Task: estimate the DFT-PBEsol result for AsBaP2 (No. 2).
Answer: cell volume per atom 24.8 Å³ per atom